| compound | symmetry | system | method | result |
|---|---|---|---|---|
| Zn5MgS3Se3 | P3m1 | - | PBEsol | lowest ω_opt(Γ) (< 0 if imaginary) 30.69 cm⁻¹; mean high-frequency relative permittivity 6.244; mean long-wavelength refractive index 2.499; linear birefringence (e-ray index minus o-ray index) -0.021 |
| V2Pt3Pd | Pmm2 | - | vdW-DF-cx | N(E) within ~0.4 eV of E_F 0.739 states/eV per atom |
| Ag2PS3 | Imm2 | fixed Ag2AsS3 cell | PBEsol | N(E) within ~0.2 eV of E_F 0.506 states/eV per atom |
| Ta-Au compound TaAu | Cmme | under 10 GPa pressure | SCAN+rVV10 | atomic volume 16.3 Å³/atom |